Compound & Space group & Case & Theory & Remark & Result \\
\hline
Zr2N2O & C2/m & (100)-oriented surface, t_film = 15.6 Å & DFT-PBEsol & - & γ_surf 1.6 J m-2 \\
Sr3NbAl2O9 & P-3m1 & Sr_Al× center, 45-atom simulation cell, with respect to the elemental phases & hybrid DFT (HSE06) & doubtful: it includes the strain energy of another functional's geometry & E_form 7.8 eV \\
Sr3Au2Rh2Ge4 & C2/m & Co substituting for Rh, 1 in 6 & DFT (r2SCAN) & - & density of states within about 0.4 eV of the Fermi energy 0.404 states/eV per atom; spin polarization near EF 6.78 %; total spin moment ms of the cell 1.239 μB; largest on-site spin moment 1.296 μB \\
MgSnSi2O6 & - & V_O× center (next to 1 Mg and 2 Si) in a sheet, 30-atom simulation cell & HSEsol & doubtful & electron affinity 0.7 eV \\
Ti7Ni6 & R-3m & (10-11)-oriented surface, t_film = 8.2 Å & DFT (r2SCAN) & - & calculated band-gap energy 0.0 eV \\
AgCoF4 & Cmmm & (010)-oriented surface, t_film = 14.5 Å & PBEsol+U & not the ground state & magnetization M 0.7 μ_B/atom \\
Sr4Pt2Pd & R-3m & - & PET-OMat-S (machine-learned potential) & - & shear modulus (VRH average) 18.03 GPa; Hill-averaged Young's modulus 46.84 GPa; elastic stiffness c11 61.95 GPa; elastic stiffness c12 27.47 GPa; elastic stiffness c13 27.91 GPa; elastic stiffness c33 58.55 GPa \\
La2FeCoCGe2 & Cm & (010)-oriented surface, t_film = 10.1 Å & DFT-PBEsol & - & ⟨dNN⟩ 2.165 angstrom; extent of the slab's atomic coordinates along the surface normal 8.209 angstrom; minimum nearest-neighbour distance 1.715 angstrom \\
Ca3SiO4Br2 & P-1 & (010)-oriented surface, t_film = 14.6 Å & r2SCAN+rVV10 & - & ionization energy 6.2 eV \\
PbGe3STe2Se & Cm & - & DFT-PBEsol & doubtful: the cell and its end members may not have kept one structure & PbGe3SSe3–PbGe3STe3 mixing energy (Cm endmembers as reference) 4.619 meV atom⁻¹ \\
PbSbO2I & Cmcm & - & revTPSS & doubtful: it includes the strain energy of another functional's geometry & ΔHf -1.2 eV atom⁻¹ \\
BaMg2LaCo & P4/mmm & - & hybrid DFT (HSE06) & - & density of states within about 0.4 eV of the Fermi energy 0.523 states/eV per atom \\